negatively charged NV center in cubic SiC with Sn at three cap sites and strain components of −2%, −2% and +2% by ΔSCF r2SCAN with Berry-phase dipoles -> projection of the Stark dipole onto the z axis 1.04 D
neutral OV center in 3C-SiC with three side Ge atoms under (−2, −2, 0)% strain by ΔSCF r2SCAN with Berry-phase dipoles -> projection of the Stark dipole onto the z axis -0.462 D
NV⁻ in diamond at (0, 0, +1.5)% strain by ΔSCF r2SCAN with Berry-phase dipoles -> projection of the Stark dipole onto the z axis 2.10 D